stannite Cu₂GeSe₄Zn by DFT-r2SCAN => κ-weighted median phonon MFP (r2SCAN, BTE, 300 K) 164.9 nm, four-phonon contribution to the total scattering rate of heat-carrying phonons at 300 K (BTE, r2SCAN) 15.0 %